DFT results

r2SCAN gives Mn2IrO4 [Imma, No. 74] (Imma chemical order, 46% hetero-pairs) (remark: not the ground state) a volume of 11.2 A^3/atom. PBEsol gives Zn5Ir6Al [Immm, No. 71] (uniaxially strained by +2% along [100]) a volume of 13.5 A^3/atom. r2SCAN predicts that Cu2CdO4 [I41/a] has a volume of 10.7 A^3/atom. PET-OMat-S (machine-learned potential) gives NiAu3InBi [P3m1, No. 156] a volume of 20.1 A^3/atom. PET-OMat-S (machine-learned potential) predicts that Pb3Hg2Te5 [R-3m, No. 166] (remark: without LO-TO splitting) has a top zone-centre optical mode of 108 cm-1. rev-vdW-DF2 predicts that Ti2RhNiAg2Al2 [Fmm2, No. 42] (remark: doubtful: it includes the strain energy of another functional's geometry) has an enthalpy of formation of -0.33 eV per atom. LAK gives Zr4TiAl3 [Fmmm, No. 69] a density of states within about 0.2 eV of the Fermi energy of 0.506 states/eV per atom, a spin polarization around the Fermi energy of -17.98 % and a maximum spin magnetic moment on a single atom of 1.348 μ_B. PET-OMat-S (machine-learned potential) gives TiNbNi2Cu2 [P-3m1, No. 164] a bulk modulus of 163 GPa. r2SCAN gives ZnInPTe [R3m, No. 160] a theoretical electronic band gap of 0.93 eV. r²SCAN+D3(BJ) gives C10H6Br2AgCl4N2 [P-1, No. 2] (under 1 GPa pressure) a unit-cell edge length a of 6.245 Å, a unit-cell edge length b of 7.512 Å, a unit-cell parameter c of 8.513 Å, a crystal density of 2.648 g cm⁻³, a mean distance to the closest neighbouring atom of 1.411 Å and an average distance from the Cl site to its first coordination shell of 1.719 Å. WC gives ordered Mg0.5Hg0.5GeP2 [I-4, No. 82] (uniaxially strained by +1.2% along [001]) a hole effective mass (harmonic mean over directions) of 0.258 m_e. r2SCAN predicts that LaTa3O9 [Pnma, No. 62] (remark: without LO-TO splitting) has a top zone-centre optical mode of 906 cm-1. LDA predicts that KLaHf2O6 [P4/mmm, No. 123] has an electron band mass of 1.00 m_e. rSCAN gives a sheet of Ta3TeSeS4 (remark: doubtful) a density of states within about 0.2 eV of the Fermi energy of 0.578 states/eV per atom. PET-MAD-S 1.6 (machine-learned potential) gives Sc2S2Te [Immm, No. 71] a polycrystalline shear modulus in the Voigt-Reuss-Hill approximation of 32.48 GPa, an isotropic Young's modulus in the Voigt–Reuss–Hill (VRH) scheme of 80.86 GPa, a Poisson's ratio ν_H in the Hill approximation of 0.245, a longitudinal wave velocity of the polycrystalline aggregate of 5.106 km s⁻¹, a polycrystalline transverse sound velocity of 2.968 km s⁻¹ and a θ_D^el of 333.7 K. LDA gives SrCd2As2 [P-3m1, No. 164] (uniaxially strained by +1.6% along [0001]) an E_strain of 1.558 meV atom⁻¹ and a uniaxial stress (tension positive) of 1.276 GPa.